formula	space group	theory	result
Ac1 La2 S6 Tl3	C2/m	r2SCAN+rVV10	formation energy from the elements -1.73 eV/atom
Al2 Ni1 Se4	R-3m	r2SCAN+rVV10	electron DOS mass mde 5.1 m₀; 300 K effective density of conduction-band states NC 2.9e+20 cm^-3; energy offset of the next same-spin conduction band 0.00 eV; mh 3.2 m₀; hole density-of-states effective mass 6.7 m₀; hole effective density of states (Nv) at 300 K 4.3e+20 cm^-3